Formula & Space group & Method & Lowest plasmon energy ħω_p (highest-conductivity or averaged polarization) [eV] \\
\hline
BaGe2Ni2 & I4/mmm, no. 139 & r²SCAN, for the best-conducting or the mean polarisation & 12.17 \\
CuSb2 & Pa-3, no. 205 & r²SCAN, for the best-conducting or the mean polarisation & 15.96 \\